We ran PBEsol on Ge2Bi2Te5 in Cm (remark: doubtful: the gap is so narrow that the bands may be inverted) and found that its conduction-band effective mass is 0.15 mₑ. We ran PBEsol on CsRbPbSnCl$_6$ in P2/m, No. 10 and found that its conduction-band effective mass is 0.24 mₑ. When SrCa$_2$Ga$_3$Ge$_3$H$_3$ in R3, No. 146 is calculated with revPBE+D3(BJ), the conduction-band effective mass is 0.26 mₑ. We ran revTPSS on W$_2$Mo$_2$Te$_3$SSe$_4$ in Pm, No. 6 and found that its conduction-band effective mass is 0.57 mₑ. We ran LDA on Ge$_4$SeS$_3$ in R3m, No. 160 (remark: doubtful: the gap is so narrow that the bands may be inverted) and found that its conduction-band effective mass is 0.61 mₑ. When Al$_5$P$_3$Sb$_2$ in C2, No. 5 is calculated with PBE (remark: doubtful), the conduction-band effective mass is 0.33 mₑ. We ran r²SCAN on Sc$_5$AlN$_6$ in P2/m, No. 10 (remark: doubtful) and found that its conduction-band effective mass is 0.26 mₑ. When a sheet of rhombohedral Bi2Se3 in R-3m (2 layers) is calculated with rev-vdW-DF2, the conduction-band effective mass is 0.10 mₑ. When Ga$_2$Al$_2$SbAs$_3$ in Pm, No. 6 is calculated with LDA, the conduction-band effective mass is 0.06 mₑ. When Na$_3$Ba$_2$SrP$_3$ in Amm2, No. 38 is calculated with PBE+D3 (remark: doubtful: the cell isn't fully relaxed), the conduction-band effective mass is 0.22 mₑ. When trigonal SbI$_3$ is calculated with PBE+D3(BJ), the conduction-band effective mass is 0.49 mₑ. When Zn$_6$Ga$_2$AlBN$_8$ in P1, No. 1 is calculated with LDA, the conduction-band effective mass is 0.26 mₑ. When Mg$_3$ZnGe$_2$O$_8$ in P$\bar{3}$m1, No. 164 is calculated with mBJ, the conduction-band effective mass is 0.46 mₑ. We ran r²SCAN+D3(BJ) on a 2D slab of W$_2$SSe$_3$ in Pmc2$_1$, No. 26 (1 ML) (remark: doubtful) and found that its conduction-band effective mass is 0.34 mₑ. We ran LDA on RbNaF2 in P4/mmm and found that its conduction-band effective mass is 0.53 mₑ. We ran PBE+D3(BJ) on a 2D slab of Bi$_2$S$_3$ and found that its conduction-band effective mass is 0.15 mₑ. We ran r²SCAN+D3(BJ) on cubic perovskite KZnF$_3$ and found that its conduction-band effective mass is 0.46 mₑ. When SnGeS$_4$ in I4$_1$/a, No. 88 is calculated with PBE+D3(BJ), the conduction-band effective mass is 0.20 mₑ. When AgAlSeS in I2$_1$2$_1$2$_1$, No. 24 is calculated with PBEsol, the conduction-band effective mass is 0.17 mₑ. When ScGe2SbSe5 in P3m1 is calculated with rev-vdW-DF2 (remark: doubtful), the conduction-band effective mass is 0.58 mₑ. When YAlO3 in R-3c is calculated with PBE, the conduction-band effective mass is 1.13 mₑ. We ran SCAN on SnBiSbTe4 in R3m (remark: doubtful: the gap is so narrow that the bands may be inverted) and found that its conduction-band effective mass is 0.13 mₑ. We ran r²SCAN on Cd$_2$ZnTe$_3$ in Pm, No. 6 and found that its conduction-band effective mass is 0.10 mₑ. We ran PBE on In$_2$GaAl$_2$As$_5$ in Cm, No. 8 and found that its conduction-band effective mass is 0.03 mₑ. We ran GLLB-SC on a 2D slab of W$_2$Mo$_2$Se$_3$STe$_4$ and found that its conduction-band effective mass is 0.47 mₑ. When a 2D slab of SnPtS$_2$Se$_2$ in P2/m, No. 10 (1 ML) is calculated with PBE+D3(BJ), the conduction-band effective mass is 0.45 mₑ. We ran PBEsol on LuSc3Ga2Al2O12 in R3 and found that its conduction-band effective mass is 0.49 mₑ. We ran PBE on Sn$_3$SiSSe$_7$ in P1, No. 1 and found that its conduction-band effective mass is 0.33 mₑ. We ran PBE on Sc5InO9 in Cm (remark: doubtful) and found that its conduction-band effective mass is 1.13 mₑ. We ran LDA on GaBP$_2$ in R3m, No. 160 and found that its conduction-band effective mass is 0.31 mₑ. We ran LDA on a 2D slab of SnGeS$_2$ in Pmc2$_1$, No. 26 (3-layer) and found that its conduction-band effective mass is 0.55 mₑ. We ran LDA on SnSSe in P3m1 and found that its conduction-band effective mass is 0.28 mₑ.